Computed values

DFT-HSE06 gives the (11-20) face of rhombohedral ordered AlP0.2Sb0.8 in R3m, rhombohedral (6.4 Å slab) a surface energy of 0.65 J/m².
DFT-HSE06 predicts that the (11-20) surface of Ag3Al in P-6m2 (5.8 Å film) (remark: doubtful: it includes the strain energy of another functional's geometry) has a surface energy of 0.94 J/m².
DFT-PBEsol gives the (010) surface of AgInSe2 in Pna21 (12.8 Å film) a surface energy of 0.30 J/m².
DFT-HSE06 predicts that the (001) face of tetragonal AlGaHf in P4/nmm, tetragonal (7.0 Å slab) (remark: doubtful: it includes the strain energy of another functional's geometry) has a surface energy of 1.72 J/m².
DFT-HSE06 predicts that the (11-20) face of hexagonal VNbCSn in P-6m2, hexagonal (7.9 Å slab) (remark: doubtful: it includes the strain energy of another functional's geometry) has a surface energy of 2.05 J/m².
SevenNet-l3i5 (machine-learned potential) gives the (101) face of tetragonal CuNi4Co in P4/mmm, tetragonal (4.8 Å slab) a surface energy of 2.07 J/m².
WC gives the (100) face of orthorhombic SnMgBaAs2 in Cmc21, orthorhombic (4.5 Å slab) (remark: doubtful: it includes the strain energy of another functional's geometry) a surface energy of 0.57 J/m².
r²SCAN+SOC gives the (10-10) surface of TiPd2In in P63/mmc (11.4 Å film) (remark: doubtful: it includes the strain energy of another functional's geometry) a surface energy of 1.75 J/m².
DFT-r2SCAN predicts that the (010) face of monoclinic LiP in P21/c, monoclinic (4.9 Å slab) has a surface energy of 0.60 J/m².
r²SCAN+rVV10 predicts that the (010) face of orthorhombic ZnRhCa in Pnma, orthorhombic (13.1 Å slab) (remark: doubtful: it includes the strain energy of another functional's geometry) has a surface energy of 1.25 J/m².
DFT (LDA) gives the (001) face of orthorhombic Pt2Mo in Immm, orthorhombic (12.4 Å slab) a surface energy of 3.11 J/m².
r²SCAN+rVV10 gives the (010) face of orthorhombic NiMgSi in Pnma, orthorhombic (7.9 Å slab) a surface energy of 1.70 J/m².
DFT-PBEsol gives the (11-20) face of trigonal Ga2BP3 in P3m1, trigonal (7.3 Å slab) a surface energy of 0.71 J/m².
r²SCAN+SOC gives the (100) face of tetragonal Zn2MgSSe2 in I-4m2, tetragonal (7.9 Å slab) (remark: doubtful: it includes the strain energy of another functional's geometry) a surface energy of 0.47 J/m².
MACE-MPA-0 (machine-learned potential) predicts that the (001) face of tetragonal TiHf2O6 in P42/mnm, tetragonal (14.0 Å slab) has a surface energy of 1.99 J/m².
DFT-r2SCAN gives the (001) face of cubic GaPtBa in P213, cubic (13.6 Å slab) a surface energy of 0.80 J/m².